First-principles data

With BEEF-vdW on rescaled rev-vdW-DF2 geometries, we obtain for the ScSi(010) slab with one Ta atom substituted at the Si site 2.1 Å below its Sc-terminated surface (axes c < a < b, Ta relaxes off the site) (remark: the same calculation in rev-vdW-DF2 missed its lab check on pure metals; a host atom moved far off its site) a ΔE_sub (Ta from Ta(s), Si to Si(s)) of 3.26 eV. Calculations on a freestanding AlN thin film with (0001) orientation and 6 cation layers derived from the wurtzite structure (P63mc) (2×2 cell, with 1 × (F⁻ added on the positive face and H⁺ added on the negative face) per 33 Å² cell, faces named by its polarization as cut) with r²SCAN+rVV10 (remark: not checked against measurements; the film left that phase as it relaxed, and what it became depends on the search) yield a half the slab's total excess 2D stress along the 6.20 Å lattice vector (tensile positive) of -1.95 N/m, a surface excess stress per side of the slab, at right angles to the 6.20 Å cell axis (negative if compressive) of -2.39 N/m and an absolute excess shear stress per surface along the 6.20 Å lattice vector of 0.38 N/m. With HSE06 on r²SCAN geometries, we obtain for an O atom (of a hydroxyl; neighbours Ga at 1.89 Å (which has 4 O), Ga at 1.97 Å (5 O); H at 0.984 Å; 0.98 Å from the defect) at interstitial H (charge +1; as a hydroxyl; nearest metals Ga at 2.3 Å, Ga at 2.4 Å, In at 2.8 Å, Ga at 2.9 Å and In at 3.0 Å) in amorphous In-Ga-Zn oxide (In:Ga:Zn = 1:2:1) (remark: such values missed their lab check; a learned potential made the glass; includes a lasting rearrangement of the glass) a ¹⁷O NMR quadrupolar coupling parameter C_Q of 8.08 MHz and an electric field gradient asymmetry parameter of 0.31. Calculations on the reaction N-Zr(NMe2)3* + NH3 + NH3 → N-Zr(NH2)(NMe2)2* + HNMe2 + NH3 (co-reactant's ligand exchange; following N-H* + Zr(NMe2)4 → N-Zr(NMe2)3* + HNMe2; the grafted Zr is bonded to one NH and one NH2 of the surface) on (0001)-oriented beta-Si3N4 with surface concentrations of 6.0 NH2/nm2 and 6.0 NH/nm2 (in-plane supercell area of 1.50 nm²) with rev-vdW-DF2//r²SCAN+rVV10 (remark: not checked against measurements; includes a rearrangement of the surface) yield a binding energy of both co-adsorbed molecules before reaction, negative if bound of -0.86 eV. With PBEsol on HSE06 geometries, we obtain for Tc on Ga's site in wurtzite GaN (P63mc) (charge +1, spin 1/2, about Cs symmetry, nucleus: Ga with 4 N at 1.94 to 1.98 Å, 3.26 Å from the atom with the most spin) (remark: the isotropic part lacks core polarization) a gallium-69 contact hyperfine constant of 59.5 MHz and a ⁶⁹Ga anisotropic hyperfine parameter b (A∥ = a + 2b) of 5.07 MHz. With PBEsol on rescaled r²SCAN geometries, we obtain for Ar trapped at a vacancy of N in Ta2N (P-31m) (the lowest of the inequivalent N sites) (remark: not checked against measurements; the lowest interstitial has a host atom off its site, which may take a high barrier to reach; in the undisturbed crystal it would dissolve less, bind to vacancies more strongly and perhaps move faster) a log₁₀ cv for 50% Ar trapping at 100 °C (cv in vacancies per host atom) of -17.1, a log₁₀ cv for 50% Ar trapping at 400 °C (cv in vacancies per host atom) of -9.8 and a log₁₀ cv for 50% Ar trapping at 800 °C (cv in vacancies per host atom) of -6.4. With DD-PBE0 on HSE06 geometries, we obtain for the Zn-Li pair (Zn_{Si}–Li_{i}) in Si (charge 0, spin 1/2, about C1 symmetry, nucleus: Si with 3 Si at 2.33 to 2.37 Å, 1 Zn at 2.50 Å and 1 Li at 2.68 Å, with the most spin) (remark: probably depends on the cell's size) a ∫(ρ↑ − ρ↓) dV over the atom's Voronoi cell of 0.146 electrons. Calculations on polar o-HfO2 co-doped on the cation sublattice with La (6.25%) and Ta (6.25%) (film orientation (001), biaxial strain +2%, one Hf28La2Ta2O64 SQS, switching path: uniform, via Pbcm, oxygen through the cation planes) with r²SCAN+rVV10 yield a mean displacement of the anion sublattice relative to the cation sublattice of 0.747 Å and an effective charge per anion over the polarisation reversal path of -2.09 e. Calculations on an O atom (bonded to 2 In and 2 Ga; to 2 In, 2 Ga and 1 Zn without the defect; 3.79 Å from the defect) at an O vacancy with one H 2.1 Å away (charge -1; as H on metal; the missing O was bonded to 2 Ga and 1 Zn; the metals nearest to the vacant site are Ga at 1.6 Å, Zn at 1.9 Å, Ga at 1.9 Å, Ga at 2.7 Å and Zn at 3.4 Å) in a-In–Ga–Zn–O with cation ratio In:Ga:Zn = 2:1:1 with r2SCAN meta-GGA (remark: such values missed their lab check; a learned potential made the glass; it may ionize in a larger cell; metals trap two of the electrons, and in HSE06 such forms are almost never as stable as charge +1; the sign means little, as η is near 1) yield a ¹⁷O NMR quadrupolar coupling parameter C_Q of -3.10 MHz and an electric field gradient asymmetry parameter of 0.91. With r²SCAN+rVV10//rev-vdW-DF2, we obtain for adsorbed TaCl on Al-terminated Al3Ta(110) carrying 2.9 pre-adsorbed I per nm² (in-plane cell area 1.4 nm²) (remark: the same calculation in rev-vdW-DF2 missed its lab check on clean surfaces; an adsorbed state may be short-lived) a formation energy relative to Ta(s), HCl(g) and H2(g) of -0.74 eV and a weakening of adsorption relative to the clean surface (positive if weaker) of -0.47 eV. Calculations on NH3-promoted hydrolytic Ge-H bond rupture in the Ge(SiH3)3-H cluster of SiGe in water (extra explicit H2O: 3, etchant: 1 mol/L, pathway: direct, no adduct) with ωB97M-V/SMD//B3LYP-D4 (remark: this method missed its lab check) yield a reactant complex (RC) electronic energy relative to infinitely separated reactants of -26.5 kJ/mol, an electronic energy of the transition state relative to the separated reactants (Ge-O forms, Ge-H breaks and H transfer) of 103.1 kJ/mol and a product complex (PC) electronic energy relative to infinitely separated reactants of 6.3 kJ/mol. Calculations on the Si-O pair (Si_{Hf}–O_{i}) in HfZrO4 (Pc) (polar orthorhombic phase, Hf and Zr in alternate (001) planes, charge +1, spin 1/2, about C1 symmetry, nucleus: Hf with 7 O at 2.02 to 2.28 Å, 3.1 Å from the atom with the most spin) with PBEsol on HSE06 geometries (remark: this charge is never the stable one) yield a ∫(ρ↑ − ρ↓) dV over the atom's Voronoi cell of 0.011 electrons. With HSE06 on r²SCAN geometries, we obtain for an H atom (of a hydroxyl; nearest O at 1.034 and 1.45 Å; its O has Ga at 2.06 Å (which has 6 O), Ga at 2.08 Å (4 O), In at 2.23 Å (6 O)) at interstitial H (charge -1; as a hydroxyl; nearest metals In at 2.5 Å, In at 2.5 Å, Ga at 2.5 Å, Ga at 2.6 Å and In at 2.6 Å) in a-In-Ga-O (cation ratio In:Ga = 1:2) (remark: such values missed their lab check, which had only other elements; a learned potential made the glass; metals trap two of the electrons, and in HSE06 such forms are almost never as stable as charge +1) a nuclear quadrupole coupling constant C_Q of ²H of 0.122 MHz and an electric field gradient asymmetry parameter of 0.07. Calculations on the F_O defect in a-Ga-Zn-O (Ga/Zn = 5/1) (at an O site with original Ga–O bond lengths of 1.82, 1.84 and 1.95 Å) with HSE06 (relaxed in HSE06) (remark: a learned potential made the glass; not checked against measurements; one site in one model; one of its charges may have a lower form; may include the glass's own relaxation; the ion has left its site, so it's more like an interstitial near a neutral vacancy; includes a lasting rearrangement of the glass) yield a (-1/+1) level's depth below the conduction band minimum of -0.29 eV. Calculations on a Zn atom (bonded to 4 O; 3.99 Å from the defect) at an O vacancy (charge +2; the missing O was bonded to 2 In and 2 Zn; nearest metals In at 2.2 Å, Zn at 2.3 Å, Zn at 2.5 Å, In at 2.7 Å and Zn at 2.9 Å) in amorphous In-Zn oxide (In:Zn = 1:1) with r2SCAN meta-GGA (remark: not checked against measurements; a learned potential made the glass; includes a lasting rearrangement of the glass; without the cell's charged background, about 0.2 eV higher per unit of positive charge; with the core hole its sign may differ) yield an initial-state zinc 1s core-electron binding energy minus its mean value in the film without defects of 0.17 eV and a ΔEB(Zn 1s, initial state) with respect to the same site in the defect-free cell of 0.08 eV. Calculations on the reaction Si-N + CH3OH → Si-OCH3 + H-N of one molecule with one Si-N bond in amorphous SiBCN with 8 at.% H (Si28B24N54C8H10 model) (mean value for 3 representative bonds) with PBE0-D3(BJ) on r²SCAN+rVV10 geometries (remark: barely checked against measurements; the glass is a bond-switching model; this glass's gap and easiest reactions may be those of defects; probably about 0.2 eV too low, to judge by coupled cluster on molecules; many such bonds gave no path; at some sites the attacked bond doesn't fully break) yield an ETS (vs. free gas + empty glass) of 2.60 eV and an activation energy Ea from the lowest-energy pre-reaction state at the bond of 2.73 eV. With HSE06 hybrid DFT, we obtain for a N-on-B antisite defect (NB) in h-BN (P63/mmc) (M_tot = 0 μ_B at q = +2, M_tot = 1 μ_B at q = +1) (remark: such barriers missed their lab check, and real ones can be far lower) a classical barrier for hole capture at charge state +1 (configuration-coordinate diagram) of 0.03 eV and a hole capture barrier from Marcus theory (initial charge state +1) of 0.03 eV. Calculations on Sn hopping between interstitial positions in orthorhombic Ni2Si (Pnma) (lattice parameters b < a < c) with RPBE on r²SCAN geometries (remark: not checked against measurements; the whole cell distorts, so it may depend on the cell's size) yield a migration barrier Em (∥ [010]) of 1.78 eV, an activation energy for migration within the (001) plane of 1.90 eV, a migration barrier in all three dimensions of 2.01 eV and a formation energy of the highest transition state for Sn migration, referenced to bulk Sn of 6.50 eV. Calculations on an O vacancy with added F near the interface of amorphous Al2O3 on amorphous SiO2 (1.7 Å into the amorphous SiO2 from interface 1) with HISS (remark: one site in one model; not checked against measurements) yield an energy gain on capture of a free F atom (positive if bound) without change of the charge state +1 of 6.93 eV, an energy gain on capture of a free F atom (positive if bound) without change of the charge state 0 of 3.11 eV, a dissociation energy for release of a free F atom, EF = E_VBM of a-Al2O3 of 3.25 eV and an E_bind of F (isolated-atom reference, positive = stable against loss of the atom), EF at mid-gap of amorphous Al2O3 of 6.50 eV. Calculations on a Pd dopant on a Ge site (PdGe) in triclinic Ge4SeS3 (P-1) (ordered alloy, Wyckoff 2i, site coordination 2 S + 1 Se, d_avg = 2.48 Å) with HSE06 hybrid DFT yield a zero-phonon line for hole capture in charge state -2 of 0.95 eV, a Franck-Condon shift dFC for capture of a hole by a center of charge -2 of 0.34 eV, a mean phonon energy ħω for hole capture at q = -2 of 18 meV, a lower-bound Huang-Rhys factor for capture of a hole by the defect with charge -2 of 18.1, a classical NMP hole-capture barrier (initial charge state -2) of 0.28 eV and a peak emission energy Eem for hole capture at charge -2 (if radiative) of 0.61 eV. Calculations on amorphous Si4O5N2 with one added Ir atom (charge +2, Fermi level at the gap centre, ⟨lowest-energy site⟩ averaged over the simulation cells) with DD-PBE0 on r²SCAN geometries (remark: not checked against measurements; a learned potential made the glass) yield a solution energy relative to a free Ir atom of -0.82 eV. Calculations on the aqueous species Ta(C4H3O5)(OH)3⁻ (distorted octahedral, singlet, ligand bound by 1 alcohol O and 2 carboxyl O; ligand, in any protonation state: L-malate) with B3LYP-D4/C-PCM with no outer waters yield a highest vibrational wavenumber in the harmonic approximation of 3824 cm-1. With r²SCAN+rVV10, we obtain for single Sn atom on Se-deficient freestanding monolayer 1T-HfSe2, with a closest pair of Se atoms removed from the top and bottom surfaces (as-landed position, N_sheet = 46 with PBC) (remark: the spin state depends on the k-mesh) an energy of the highest occupied state referenced to the atom-side vacuum level of -4.94 eV and an E_LUMO − E_vac (atom side) of -4.82 eV. With DD-RSH-CAM, we obtain for Pd in an interstitial position (Pd_{i}) in wurtzite CdS (P63mc) (remark: a lower state may be missing; less sure for a partly filled d or f shell; this method missed its lab check) a (+1/+2) level relative to the valence band maximum of 0.61 eV, a (+1/+2) level's depth below the conduction band minimum of 2.20 eV, a (0/+1) level relative to the valence band maximum of 1.33 eV and a (0/+1) level's depth below the conduction band minimum of 1.48 eV. With r²SCAN+rVV10, we obtain for the reaction Si-C + HBr → Si-Br + H-C of one molecule with one Si-C bond in hydrogenated amorphous silicon carbide (SiC:H) with 42% H (modelled as Si40C44H60) (at one 1.92 Å bond picked as typical, with the attacked Si bonded to 4 C, and the leaving C to 2 H and 2 Si at angles of 103°, 109° and 120° to the bond, in the product) (remark: the glass is a bond-switching model) a Si–C distance for the scissile bond (attacked to departing atom) of 3.61 Å, a d(Si–Br) between the attacked atom and the Br from the molecule of 2.33 Å, a distance between the Br of the molecule and the transferred H of 2.60 Å and a distance between the leaving C and the transferred H of 1.08 Å. Calculations on the gas-phase formation of WH3(CH3)3 and CH4 from WH2(CH3)4 and H2 by protonolysis with ωB97M-V//ωB97X-D3(BJ) (remark: this method missed its lab check on activation energies) yield a ΔH‡ (298 K, singlet path, vs. separated reactants) of 49.3 kJ/mol. Calculations on the gas-phase protolysis Ni(CH2CHCH2)Cp + CH3CH2OH → Ni(CH2CHCH2)(CH3CH2O) + CpH with PW6B95-D3(BJ)//ωB97X-D3(BJ) (remark: the same calculation in ωB97M-V missed its lab check on activation energies; the saddle lies below the separated products) yield a ΔH‡ (298 K, singlet path, vs. separated reactants) of 88.2 kJ/mol. With HISS, we obtain for the S-vacancy pair (SC–VC) in 4H-SiC (P63mc) (both defect sites at hexagonal (h) C positions, net magnetization 1 μB in charge state +1 and 0 μB in charge state 0) a configuration-coordinate difference ΔQ between the q = +1 and q = 0 equilibrium geometries of 1.68 amu^½ Å and a max. atomic displacement, +1/0 of 0.27 Å. With r²SCAN ΔSCF on r²SCAN+rVV10 geometries, we obtain for a C atom (bonded to 2 H and 2 C; one of 2 alike) of intact adsorbed (1,3-cyclohexadiene)(methylcyclopentadienyl)iridium on bare Cu(111) (coverage 0.67 per nm²) (remark: its lab check passed, but had no case like this; partly dissociated, with a bond stretched by over 18%; a charge-transfer final state, so the main line may lie higher) a C 1s core-level binding energy relative to EF (calibrated against one experimental peak) of 285.08 eV. With RPBE//rev-vdW-DF2, we obtain for the reaction H2* → 2 H* on Si-terminated IrSi(011) (axes b < a < c) precovered with 15.3 Si per nm² (in-plane cell area 1.57 nm²) (remark: the layer is metastable) an apparent activation energy relative to the gas-phase reactant of 0.69 eV. Calculations on a free-standing 0.76 nm thick (10-10) film of trigonal Ni2Al3 (P-3m1) (7 atomic layers, Al-terminated on both sides, T = 300 K, transport along [0001]) with PBEsol on rescaled r²SCAN geometries (remark: not checked against measurements) yield a ballistic Landauer conductance per unit width at μ − EF = -0.2 eV of 3.37 G₀/nm, a ballistic Landauer conductance per unit width at μ − EF = -0.1 eV of 3.19 G₀/nm, a ballistic Landauer conductance per unit width at μ − EF = +0.1 eV of 3.52 G₀/nm and a ballistic Landauer conductance per unit width at μ − EF = +0.2 eV of 3.76 G₀/nm. With rev-vdW-DF2, we obtain for the reaction Ir(C2H4)2(Cp)* → Ir(C2H4)2* + (Cp)* on Ir(111) precovered with 5.0 O per nm² (1.61 nm² cell) (remark: this method missed its lab check on clean surfaces' barriers; any barrier to entering the layer is left out; the saddle is mainly another motion than the bond's breaking) an apparent activation energy relative to the gas-phase reactant of -0.03 eV.